Simulation summary

huntite-type TmAl3B4O12 was studied in r2SCAN, where its square root of the c-axis mean-square displacement (MSD) of Tm at 298 K equals 0.069 angstrom, its u_rms,⊥c(Tm, 298 K) equals 0.072 angstrom, its square root of the c-axis mean-square displacement (MSD) of Al at 298 K equals 0.061 angstrom, its u_rms,⊥c(Al, 298 K) equals 0.057 angstrom, its square root of the c-axis mean-square displacement (MSD) of B at 298 K equals 0.070 angstrom and its u_rms,⊥c(B, 298 K) equals 0.059 angstrom.
Within HSE06 + spin-orbit coupling, mobile holes (h⁺) in SnO (Pbcm) is found to have a Seebeck coefficient (1e+18 cm⁻³ doping, 900 K) of 793 μV/K, a Seebeck coefficient (1e+19 cm⁻³ doping, 900 K) of 595 μV/K, a Seebeck coefficient (1e+20 cm⁻³ doping, 900 K) of 397 μV/K and a Seebeck coefficient (1e+21 cm⁻³ doping, 900 K) of 201 μV/K.